Computed values

At the PBEsol level, zinc-blende ZnS in F-43m shows a lattice thermal conductivity (κxx + κyy + κzz)/3 at 300 K of 41.84 W/(m·K) and a κl,avg (300 K, no isotope scattering) of 48.63 W/(m·K). Measurements on it find a thermal conductivity of 27 W/(m K) (m-ZnS grade).
At the PBEsol level, ZrFe2Ga in Fm-3m shows a DOS near EF (about ±0.2 eV) of 1.091 states/eV per atom, a mean Fermi velocity ⟨vF⟩ of 1.915 10⁵ m/s, a near-EF spin polarization of -76.90 %, a Voigt–Reuss–Hill shear modulus of 89.79 GPa, a Hill Young's modulus EH of 232.2 GPa and an elastic constant C11 of 289.6 GPa.
At the HSE06 level, CaO2 in #71 (-0.75% biaxial strain parallel to (100)) shows a computed lowest direct bandgap of 4.627 eV.
At the SevenNet-0 (machine-learned potential) level, Ca6SnPbNF in F-43m shows a formation enthalpy of -1.24 eV per atom.
At the HSE06 level, wolframite-type GaO4Ta in #13 (remark: without LO-TO splitting) shows a highest phonon wavenumber at q = 0 (without LO–TO splitting) of 851 1/cm.
At the r2SCAN+D3(BJ)-ATM level, NaRbS in #129 shows a direction-averaged optical dielectric constant of 3.312, a zero-frequency electronic refractive index (directional average) of 1.820 and a birefringence Δn (ne − no) of 0.008.
According to r2SCAN, AlZn3 in #12 (+2% biaxial strain parallel to (010)) (remark: doubtful: the k-mesh, or the interpolation on it, may be too coarse) has a volume per atom of 15.1 A^3/atom.
According to HSE06, CaLi2Rb2Se4Zn in #21 has a computed lowest direct bandgap of 3.309 eV.